DFT results

Q: What does r²SCAN+rVV10 give for the band of the bend of OH bonded to Hf (mixed with the bend of OH bonded to Hf and Si; one mode per cell) at the reacting site after the step Hf-O-H* + Zr(NMe2)4 → Hf-O-Zr(NMe2)3* + HNMe2 (earlier: HfCl4 binds at O-H and loses Cl as HCl, then H2O replaces the grafted group's Cl with OH, releasing HCl (three times)) on hydroxylated (101) face of α-cristobalite SiO2 with 4.9 OH nm⁻² present as single silanols (1.6 nm² supercell) (remark: the product may have lower forms; less sure, as it couples to atoms that were held)?
A: The band composition (share of the assigned motion) is 46 %.

Q: What does r²SCAN+rVV10 give for the band of the skeletal bend at CH bonded to two C and Ru (mixed with the antisymmetric Ru-C stretch of CH bonded to two C and Ru; 2 modes per cell) at the reacting site after the step O-H* + RuCp2 → O-Ru(C5H5)* + CpH on hydroxylated α-Al2O3(0001), with 15.3 bridging OH per nm² (1.4 nm² cell) (remark: the product may have lower forms)?
A: The band composition (share of the assigned motion) is 56 %.